Cs3FO4S (P-43m) by DSH → computed minimum vertical band gap 9.009 eV
1T-S2Ti, +2% [11-20] uniaxial strain, lateral dimensions fixed by HSE12s → computed minimum vertical band gap 1.238 eV
Ga2Ru (Fddd) by v2-sregTM → computed minimum vertical band gap 1.057 eV
Si3Sn (R3m), +1.6% biaxial strain parallel to (0001) by QSGW → computed minimum vertical band gap 1.006 eV